First-principles data

According to r²SCAN+rVV10, the (11-20) surface of Mg3MoO6 (R3) (remark: from the mean of two faces 0.3 eV apart; a learned potential puts a cut that couldn't be used 0.39 J/m² lower) has an EA (semi-local DFT) of 4.94 eV and a semi-local DFT ionization potential (IP) of 7.76 eV.
At the r²SCAN+rVV10 level, the (1 1 0) face of tetragonal ordered Mg₀.₅Cd₀.₅SnP₂ (I4̄, tetragonal) (remark: about 0.5 eV less on a face of like energy) shows an EA (semi-local DFT) of 4.00 eV and a semi-local DFT ionization potential (IP) of 5.54 eV.
At the r²SCAN+rVV10 level, the (0 1 0) face of orthorhombic SrCa₂CdO₄ (Cmmm, orthorhombic) shows an EA (semi-local DFT) of 1.08 eV and a semi-local DFT ionization potential (IP) of 4.25 eV.
According to r2SCAN meta-GGA, the (1 1 1) face of cubic Zr₃SnO₈ (P4̄3m, cubic) (remark: from the mean of two faces 0.3 eV apart; about 0.6 eV more on a face of like energy) has an EA (semi-local DFT) of 2.79 eV and a semi-local DFT ionization potential (IP) of 7.42 eV.
According to r²SCAN+rVV10, the (1 1 0) face of orthorhombic barium bromate (Ba(BrO₃)₂) (Fdd2, orthorhombic) has an EA (semi-local DFT) of 2.36 eV and a semi-local DFT ionization potential (IP) of 7.26 eV.
According to r²SCAN+rVV10, the (10-2) surface of Na3InF6 (P21/c) (remark: about 1.1 eV more on a face of like energy) has an EA (semi-local DFT) of 2.00 eV and a semi-local DFT ionization potential (IP) of 8.20 eV.
According to r²SCAN+rVV10, the (11-20) surface of RbAsF6 (R-3) has an EA (semi-local DFT) of 3.38 eV and a semi-local DFT ionization potential (IP) of 10.07 eV.
According to r²SCAN+rVV10, the (0001) surface of Mg2TeCl2 (R-3m) has an EA (semi-local DFT) of 2.95 eV and a semi-local DFT ionization potential (IP) of 4.73 eV.
At the r²SCAN+rVV10 level, the (1 0 0) face of orthorhombic KWSbO₆ (Ima2, orthorhombic) (remark: a learned potential puts a cut that couldn't be used 0.13 J/m² lower) shows an EA (semi-local DFT) of 3.80 eV and a semi-local DFT ionization potential (IP) of 7.24 eV.
At the r²SCAN+rVV10 level, the (1 0 2) face of tetragonal AgCuCdSiTe₄ (I4̄, tetragonal) shows an EA (semi-local DFT) of 4.41 eV and a semi-local DFT ionization potential (IP) of 5.05 eV.
At the r²SCAN+rVV10 level, the (1 1 2) face of tetragonal RbHCl₂ (I4/mcm, tetragonal) (remark: about 0.4 eV more on a face of like energy) shows an EA (semi-local DFT) of 0.84 eV and a semi-local DFT ionization potential (IP) of 7.01 eV.
At the r²SCAN+rVV10 level, the (10-116) surface of Zn4Se3S (R3m) shows an EA (semi-local DFT) of 4.02 eV and a semi-local DFT ionization potential (IP) of 5.94 eV.
At the r²SCAN+rVV10 level, the (100) surface of LuAlO3 (Pnma) (remark: about 0.6 eV less on a face of like energy) shows an EA (semi-local DFT) of 0.36 eV and a semi-local DFT ionization potential (IP) of 7.15 eV.
According to r²SCAN+rVV10, the (0001) face of rhombohedral Mg₂TeI₂ (R3̄m, rhombohedral) has an EA (semi-local DFT) of 3.49 eV and a semi-local DFT ionization potential (IP) of 5.65 eV.
At the r²SCAN+rVV10 level, the (1 0 0) face of monoclinic CaBi₂O₄ (C2/m, monoclinic) shows an EA (semi-local DFT) of 1.67 eV and a semi-local DFT ionization potential (IP) of 4.70 eV.
According to r²SCAN+rVV10, the (1 0 0) face of monoclinic GeSeS (P2₁/c, monoclinic) has an EA (semi-local DFT) of 4.24 eV and a semi-local DFT ionization potential (IP) of 6.20 eV.
At the r²SCAN+rVV10 level, the (100) surface of zircon-type LuPO4 (I41/amd) shows an EA (semi-local DFT) of 1.30 eV and a semi-local DFT ionization potential (IP) of 8.17 eV.
According to r²SCAN+U, the (0001) face of trigonal BaNiTeO₆ (P312, trigonal) (remark: a learned potential puts a cut that couldn't be used 0.21 J/m² lower) has an EA (semi-local DFT) of 2.08 eV and a semi-local DFT ionization potential (IP) of 3.97 eV.
According to r2SCAN meta-GGA, the (100) surface of Lu2SiO5 (C2/c) has an EA (semi-local DFT) of 1.55 eV and a semi-local DFT ionization potential (IP) of 6.39 eV.
At the r²SCAN+rVV10 level, the (0 0 1) face of monocalcium silicate-walstromite shows an EA (semi-local DFT) of 1.04 eV and a semi-local DFT ionization potential (IP) of 6.57 eV.
At the r²SCAN+rVV10 level, the (1 1 0) face of orthorhombic La₃GaO₆ (Cmc2₁, orthorhombic) shows an EA (semi-local DFT) of 0.71 eV and a semi-local DFT ionization potential (IP) of 5.12 eV.
At the r²SCAN+rVV10 level, the (1 1 0) face of cubic ordered Cd₀.₇₅Zn₀.₂₅Te (P4̄3m, cubic) shows an EA (semi-local DFT) of 4.07 eV and a semi-local DFT ionization potential (IP) of 5.47 eV.
According to r²SCAN+rVV10, the (0 0 1) face of stannite Cu₂ZnSiTe₄ (I4̄2m, tetragonal) (remark: edges about 0.3 eV deeper on a face of like energy) has an EA (semi-local DFT) of 3.96 eV and a semi-local DFT ionization potential (IP) of 4.46 eV.
At the r2SCAN meta-GGA level, the (110) surface of Pb2Sb2O7 (Ima2) shows an EA (semi-local DFT) of 2.77 eV and a semi-local DFT ionization potential (IP) of 5.25 eV.
According to r2SCAN meta-GGA, the (0 0 1) face of monoclinic ordered In₀.₁₂₅Al₀.₈₇₅N (Cm, monoclinic) (remark: from the mean of two faces 0.7 eV apart) has an EA (semi-local DFT) of 2.10 eV and a semi-local DFT ionization potential (IP) of 5.91 eV.
According to r²SCAN+U+rVV10, the (2 2̄ 1) face of triclinic ZnNi₉O₁₀ (P1̄, triclinic) has an EA (semi-local DFT) of 2.04 eV and a semi-local DFT ionization potential (IP) of 5.10 eV.
At the r²SCAN+rVV10 level, the (011) surface of Gd3NbO7 (Cmcm) (remark: the crystal distorts in a learned potential) shows an EA (semi-local DFT) of 3.06 eV and a semi-local DFT ionization potential (IP) of 6.26 eV.
At the r²SCAN+rVV10 level, the (1 1 0) face of cadmium germanium diphosphide chalcopyrite shows an EA (semi-local DFT) of 4.05 eV and a semi-local DFT ionization potential (IP) of 5.36 eV. Experimentally, CdGeP2 (chalcopyrite, I-42d) has an electron affinity of 3.98 eV.
According to r2SCAN meta-GGA, the (1 0 0) face of monoclinic Ba₃Nb₄O₁₃ (C2/c, monoclinic) (remark: about 0.7 eV more on a face of like energy) has an EA (semi-local DFT) of 1.59 eV and a semi-local DFT ionization potential (IP) of 6.27 eV.
At the r²SCAN+rVV10 level, the (101̄4) face of rhombohedral KDyTe₂ (R3̄m, rhombohedral) (remark: 4f levels left out) shows an EA (semi-local DFT) of 3.18 eV and a semi-local DFT ionization potential (IP) of 4.74 eV.
According to r2SCAN meta-GGA, the (1 0 0) face of monoclinic zinc iodate (Zn(IO₃)₂) (P2₁, monoclinic) has an EA (semi-local DFT) of 3.88 eV and a semi-local DFT ionization potential (IP) of 7.81 eV.
At the r²SCAN+rVV10 level, the (0 0 1) face of monoclinic Tl₂ZrTe₃ (P2₁/m, monoclinic) shows an EA (semi-local DFT) of 3.61 eV and a semi-local DFT ionization potential (IP) of 3.73 eV.